{"compound": "wurtzite GaN", "space_group": "P63mc", "system": "Sn on Ga's site next to a vacancy of N, charge +1, spin 1/2, about C1 symmetry, nucleus: Ga with 3 N at 1.92 to 1.94 Å, 3.4 Å from the atom with the most spin", "method": "r²SCAN on HSE06 geometries", "⁶⁹Ga quadrupolar coupling constant CQ [MHz]": 48.4, "spin density integrated over the atom's Voronoi cell [electrons]": 0.127}
{"compound": "monoclinic Ga2O3", "system": "silicon at the gallium position complexed with calcium at the gallium position, charge +1, spin 1/2, on the Ga site with 4 O at a mean 1.84 Å and the Ga site with 6 O at a mean 2.00 Å, about C1 symmetry, nucleus: Ga with 4 O at 1.83 to 1.87 Å, 4.28 Å from the atom with the most spin", "method": "r²SCAN on HSE06 geometries", "⁶⁹Ga quadrupolar coupling constant CQ [MHz]": 17.6, "spin density integrated over the atom's Voronoi cell [electrons]": 0.001}